DFT results

GaN, In_Ga-H_i complex, charge +1, Cs symmetry, local vibrational mode: the 3rd highest of 6, a bend or wag of H across its bond to N by RPBE at r2SCAN's lattice => vibrational frequency in the harmonic approximation 876 cm^-1
amorphous InGaZnO4 with a low mass density of 5.53 g cm⁻³, In atom (neighbours O at 2.07, 2.14, 2.17 and 2.30 Å; H at 1.82 Å; nearest metal Ga at 2.96 Å; 1.82 Å from the defect) at an O vacancy holding one H (charge +1; as H on metal; the missing O was bonded to 2 In and 1 Ga; nearest metals In at 2.1 Å, In at 2.2 Å, Ga at 2.9 Å, Zn at 3.8 Å and Zn at 4.1 Å) by r2SCAN ΔSCF (remark: not checked against measurements; a learned potential made the glass; without the cell's charged background, about 0.2 eV higher per unit of positive charge) => In 3d core-level binding energy shift relative to the In average in the defect-free film 0.57 eV
aqueous cleavage of the Si-N bond of SiF-NH at a corner of the cage Si4(NH)6, whose other corners bear H (a cluster model of silicon nitride) by water, associative mechanism, in pure water, 3 extra water molecules treated explicitly by r2SCAN-D4/SMD//B3LYP-D4 (remark: this method missed its lab check; ωB97M-V's Si-N barriers are far below those from measured etch rates) => overall free-energy barrier ΔG‡ (25 °C, largest climb from the reactants or any earlier minimum) 61.5 kJ mol⁻¹, log10 of the Eyring rate constant per bond (s⁻¹) in pure water at 25 °C 2.0
the reaction Mo(PhMe)* → Mo* + PhMe* on Mo(110) by harmonic transition-state theory on optB88-vdW//rev-vdW-DF2 (remark: the same calculation in rev-vdW-DF2 missed its lab check on barriers) => base-10 logarithm of the forward reaction rate constant in s⁻¹ at 200 °C 9.5, base-10 logarithm of the forward reaction rate constant in s⁻¹ at 300 °C 10.2, base-10 logarithm of the forward reaction rate constant in s⁻¹ at 400 °C 10.6, log10 of the backward rate constant in site⁻¹ s⁻¹ at 300 °C and unit coverages 9.3